Simulation summary

A Na interstitial defect in zinc telluride (space group #216) (with the pure elements as reservoirs) was studied in r²SCAN+rVV10 with HSE06 band edges (remark: a lower state may be missing; not checked against measurements), where its defect formation energy E^f for a mid-gap Fermi level equals -0.17 eV and its stable charge state q at midgap E_F equals 1 e.

Within transition-state theory on rev-vdW-DF2//r²SCAN+rVV10, trichloro(propyl)silane adsorbed on methylated a-SiO2 slab modeling SiOCH, bearing 2.8 Si-CH3 groups and 1.4 OH groups per nm² (1.45 nm² cell, gas at 10 Pa) (remark: not checked against measurements; one patch of a glass that a learned potential made; the slab may have a lower form) is found to have a lg θ_eq for molecular adsorption at 250 °C, with no reactions considered of -8.2.

gaseous SiH3(CH2tBu) (name: (neopentyl)silane) was studied in ωB97M-V//ωB97X-D3(BJ) (remark: not checked against measurements), where its first vertical ionization energy equals 10.42 eV and its adiabatic IE equals 9.43 eV.

Substitutional O on the C site next to substitutional O on the C site in 4H-silicon carbide (4H polytype, charge +1, spin 1/2, on the hexagonal site of C and the hexagonal site of C, about C1 symmetry, nucleus: O with 2 Si at 1.68 to 1.71 Å, part of the defect, 2.32 Å from the atom with the most spin) was studied in r²SCAN on HSE06 geometries (remark: this charge is never the stable one; the sign means little, as η is near 1), where its eQV_zz/h at the ¹⁷O nucleus equals 4.72 MHz.

A C atom (bonded to N and 2 C; C-N 1.37 Å, C-C 1.40 to 1.41 Å) of intact adsorbed benzotriazole on adsorbate-free Cu(111) (coverage 1.14 per nm²) was studied in RPBE ΔSCF on r²SCAN+rVV10 geometries (remark: its lab check passed, but had no case like this), where its binding energy E_b of the carbon 1s level with respect to the Fermi energy after calibration to one experimental line equals 285.70 eV.

Mo(C6H6)2 adsorbed on a full inhibitor layer of butanethiol (bound by BuSH → C4H9S* + ½ H2; 5.6 per nm²), less one molecule per cell, on clean TiN(100) (1.78 nm² cell) was studied in rev-vdW-DF2//r²SCAN+rVV10 (remark: not checked against measurements; a structure isn't fully relaxed; the reference layer relaxed to a lower form), where its adsorption energy for molecular (undissociated) adsorption, negative if favorable equals -0.52 eV.

An O interstitial defect in α-gallium nitride (net spin 1 μB at charge -1 and 0 μB at charge -2, in a metastable form at charge -2) was studied in DD-r²SCAN (remark: one charge is never the lowest (negative U); such values missed their lab check), where its reorganization energy in charge state -1, from the optimized geometry of charge state -2 equals 1.21 eV, its Huang–Rhys factor for lattice relaxation after the charge-state change -2 → -1, evaluated in charge state -1 equals 32, its effective vibrational energy ħΩ of the charge -1 state along the -1/-2 configuration coordinate equals 35 meV, its reorganization energy in charge state -2, from the optimized geometry of charge state -1 equals 1.45 eV, its Huang–Rhys factor for lattice relaxation after the charge-state change -1 → -2, evaluated in charge state -2 equals 37 and its effective vibrational energy ħΩ of the charge -2 state along the -1/-2 configuration coordinate equals 37 meV.

A surface Mo atom (bonded to 10 Mo, and to In of the adsorbate; level with the adsorbate-free surface's top heavy atom; one of 3 alike) beside intact adsorbed InMe3 on adsorbate-free Mo(110) (coverage 0.89 per nm²) was studied in RPBE ΔSCF on r²SCAN+rVV10 geometries (remark: its lab check passed, but had no case like this; partly dissociated, with a bond stretched by over 18%; at best metastable, as a reacted form is lower), where its binding energy E_b of the molybdenum 3d5/2 level with respect to the Fermi energy after calibration to one experimental line equals 227.65 eV and its E_B(Mo 3d5/2) − E_B(substrate Mo 3d5/2) equals -0.25 eV.

Within rev-vdW-DF2//r²SCAN+rVV10, the reaction O-H* + MoCl5 → O-MoCl4* + HCl at a full inhibitor layer of (dimethylamino)trimethylsilane (bound by SiMe3(NMe2) + H* → SiC3H9* + C2H7N; 2.0 per nm²) on β-Si3N4(0001) surface with OH and NH densities of 6.0 and 6.0 nm⁻², respectively (1.50 nm² cell) (remark: not checked against measurements; the slab has a lower form) is found to have an energy of the separated products relative to the separated reactants of 0.92 eV.

Within r²SCAN+rVV10, the reaction HfCp(NMe2)3 → C11H22HfN3* + H* (by C-H scission; HfCp(NMe2)3 = (cyclopentadienyl)tris(dimethylamido)hafnium) at a full inhibitor layer of iodoethane (bound by EtI → C2H4* + I* + ½ H2; 2.7 per nm²), less one molecule per cell, on clean tungsten (110) surface (1.48 nm² cell) (remark: an unconfirmed saddle; the inhibitors move aside, over an unknown barrier; the reference layer relaxed to a lower form) is found to have a Bader partial charge on the reacting W atom in the transition-state structure of 0.26 e, a Bader partial charge on the reacting C atom in the transition-state structure of -0.43 e and a Bader partial charge on the reacting H atom in the transition-state structure of -0.10 e.

Within ωB97M-V//ωB97X-D3(BJ), the gas-phase dissociation tBuCl⁻ (in loosely held pieces) → CH3CCl(CH2)CH3⁻ (as loosely held pieces) + H (parent molecule: tert-butyl chloride) (remark: not checked against measurements) is found to have an E_diss at 0 K of 1.51 eV.

Within CCSD(T)//ωB97X-D3(BJ), the O⁻ + SiO⁺ ion-pair channel of gas-phase SiO2 under electron impact (remark: not checked against measurements) is found to have a reaction threshold energy from thermochemistry at 0 K of 14.51 eV.

the tetragonal (P42/nmc) phase of Hf0.5Zr0.5O2 doped with Gd on 6.25% of cation sites, with 1.56% of the O sites vacant for charge compensation (clamped to the polar phase's (111) plane at +1% biaxial strain, in its own lowest orientation, one quasi-random Hf15Zr15Gd2O63 cell) was studied in r²SCAN+rVV10 (remark: the tetragonal cell is distorted, and is tetragonal only on average), where its mass density equals 8.192 g cm⁻³ and its effective polar phonon wavenumber equals 223 cm⁻¹.

Within ωB97M-V//ωB97X-D3(BJ), the gas-phase dissociative ionization e⁻ + SiMe3(NiPr2) → SiMe2(NiPr2)⁺ + CH3 + 2 e⁻ (remark: not checked against measurements) is found to have a reaction threshold energy from thermochemistry at 0 K of 9.03 eV.

Within DFT-PBEsol, Mo_6 cluster on the clean distorted cubic TaN(100) surface (lowest form found, unreacted with the surface) (remark: the same calculation in r2SCAN+rVV10 missed its lab check; rests on an intact structure that is metastable against reacting with the surface; a soft, vacancy-free slab, unlike the real crystal) is found to have an energy gain per atom on clustering of isolated adatoms (positive if clustering is favorable) of 1.64 eV, an energy cost of splitting off one atom as an isolated adatom of 1.99 eV, an energy per atom above the bulk-metal reference of 1.59 eV, an average binding energy per atom of the supported cluster, free-atom reference (positive = bound) of 5.53 eV, an energy required to break up into separate 4- and 2-atom clusters on the surface of 1.91 eV and an energy required to break up into separate 3- and 3-atom clusters on the surface of 2.84 eV.

Substitutional Fe on the Ti site in anatase titanium dioxide (space group #141) was studied in r²SCAN with HSE06 band edges (remark: a charge may not be stable; a further charge may be stable; this method missed its lab check), where its lowest stable charge state equals -2 e.

the third transition state in the aqueous cleavage of the Si-O bond of Si(OH)2-O in the ring Si(OH)2O(Si(OH)2O)3 (a cluster model of SiO2) by acid hydrolysis with H3O⁺ (3 further explicit waters, etchant at 1 mol/L, associative path; at this point: Si-O breaks and H transfer) was studied in ωB97M-V/SMD//B3LYP-D4, where its WBI of the Si–O bond to the leaving group equals 0.22, its charge of the central Si in Knizia's intrinsic atomic orbital scheme equals 1.93 e and its intrinsic atomic orbital (IAO) charge of the departing oxygen equals -0.86 e.

The band of the bend of SiH bonded to Ge (mixed with the bend of H bonded to two Si; one mode per cell) at the reacting site after the step SiH2Cl* → SiH* + HCl(g) (at two bonded surface atoms (Ge-SiH2Cl and Ge-H)) on Si(110) covered with hydrogen except at the reacting site (1.3 nm² cell) was studied in r²SCAN+rVV10 (remark: the product may have lower forms), where its relative weight of the specified vibration in the band equals 67 %.

A free-standing (111) slab, 0.78 nm thick, of ruthenium aluminide (space group #221) (9 atomic layers, both faces Al-terminated, with 6.5 F atoms/nm² adsorbed in an ordered layer on the top face) was studied in DFT-r2SCAN, where its DOS(E_F) normalised by the number of atoms in the conductor equals 0.538 states/(eV atom).

CHCHC on O-precovered Ru(0001) (11.8 O/nm²) (1.02 nm² cell) was studied in rev-vdW-DF2 (remark: the layer rearranges into a higher form than its reference, and a lower one may exist), where its net Bader charge of the adsorbate equals -0.47 e, its work function change upon adsorption, ΔΦ equals -0.62 eV and its ω_max of the adsorbate (harmonic) equals 3049 cm⁻¹.

Within PBE0-D3(BJ)//ωB97X-D3(BJ), the gas-phase dissociative electron attachment e⁻ + NMe2Pr → CH2NMe2 + C2H5⁻ (parent molecule: N,N-dimethylpropylamine) (remark: not checked against measurements) is found to have a reaction threshold energy from thermochemistry at 0 K of 3.58 eV.

Within RPBE + transition-state theory with r²SCAN vibrations, the Si adatom on Ru/Si-terminated CsCl-type RuSi(211) (ideal cut) (remark: the same calculation in r2SCAN missed its lab check on pure metals' adatoms; this ideal face wouldn't be stable in equilibrium) is found to have a log10 of the surface-defect hopping diffusivity in cm²/s at 300 °C, parallel to [01-1] of -12.5.

Vacancies created by randomly removing Re atoms in Re2Al (space group #139) (6.2 per 100 lattice sites, or 9% of the Re sites, atoms at rest, averaged over directions) was studied in r²SCAN + Kubo-Greenwood on PBEsol geometries (remark: not checked against measurements), where its residual resistivity ρ_0 equals 143 uOhm cm and its residual electrical resistivity normalized by defect concentration equals 23 μΩ cm per % of sites.

Within transition-state theory on PBEsol with r²SCAN+rVV10's prefactor, an individual Mo atom on the (111) surface of Al (remark: the same calculation in r2SCAN+rVV10 missed its lab check on barriers; functionals disagree on its spin; the prefactor is assumed, and may be tenfold off) is found to have an exchange rate per path with a surface atom at 25 °C of 5.2e+10 s⁻¹ and an exchange rate per path with a surface atom at 100 °C of 1.2e+11 s⁻¹.

Within r²SCAN+rVV10, the removal of one surface atom as GeBr4(g) on Br-covered Ge(100) at 9.4 Br atoms/nm², starting from the clean p(2×2) buckled-dimer surface (1.28 nm² cell) (remark: not checked against measurements; a rebuilt layer, which a real surface needn't reach; an upper bound) is found to have an energy cost of removal at the easiest site found, with any ligands abstracted from the surface of 0.42 eV.

H2 adsorbed on bare NiSi(010), in the setting Pnma, whose b is the shortest axis (coverage 0.89 per nm², intact) was studied in vdW-DF2 (remark: not checked against measurements; the thin slab distorts; the surface is metastable, as it has a lower form), where its adsorption energy (negative if bound) equals -0.05 eV.

Hf0.5Zr0.5O2:Ga,Ta (3.12 and 3.12 cat%, respectively) in the monoclinic P21/c phase (stress-free, one quasi-random Hf15Zr15GaTaO64 cell) was studied in DFT-HSE06 (remark: not checked against measurements), where its calculated VBM–CBM gap (counting any defect levels) equals 5.25 eV.

Substitutional La on the Mo site in 3R-molybdenum disulphide (space group #160) (with the pure elements as reservoirs) was studied in rev-vdW-DF2 with HSE06 band edges (remark: not checked against measurements), where its defect formation energy E^f for a mid-gap Fermi level equals 2.04 eV and its stable charge state q at midgap E_F equals -1 e.

The reaction O-[C3H9Si]* + Hf(NMe2)4 → O-Hf(NMe2)3* + [C3H9Si]NMe2 (Hf(NMe2)4 = tetrakis(dimethylamido)hafnium) at a full inhibitor layer of (dimethylamino)trimethylsilane (bound by SiMe3(NMe2) + H* → SiC3H9* + C2H7N; 3.0 per nm²) on hydroxylated monoclinic ZrO2(-111), with 4.5 bridging OH per nm² (1.33 nm² cell) was studied in r²SCAN+rVV10 (remark: not checked against measurements; from a constrained structure, not a true saddle), where its TS energy relative to separated reactants equals 3.45 eV and its E_TS − E_IS, with the adsorbed state as initial state (IS) equals 4.14 eV.

the product complex of the gas-phase ligand exchange NbF5 + Si2H6 → NbHF4 + SiH3SiH2F (singlet) was studied in ωB97X-D3(BJ), where its scissile Nb–F bond distance equals 2.36 angstrom, its MBO of the Nb–F bond that breaks in the reaction equals 0.18, its scissile Si–H bond distance equals 2.60 angstrom, its MBO of the Si–H bond that breaks in the reaction equals 0.00, its Nb-H bond distance (bond that forms during the reaction) equals 1.75 angstrom and its MBO of the Nb–H bond that forms in the reaction equals 0.93.

Within ωB97M-V without VV10//ωB97X-D3(BJ), gaseous RuH2(CO)4 (name: tetracarbonyldihydridoruthenium) (remark: not checked against measurements) is found to have a static isotropic electronic polarizability α_iso of 14.3 Å^3.

gaseous FeCpMe(CO)2 was studied in PBE0-D3(BJ), where its permanent electric dipole moment equals 2.85 D, its E_HOMO equals -6.81 eV, its calculated HOMO–LUMO gap equals 6.23 eV, its zero point energy equals 368.3 kJ mol⁻¹, its S°_298 equals 422 J/(mol K) and its harmonic IR peak position of the most intense band equals 2082 cm⁻¹.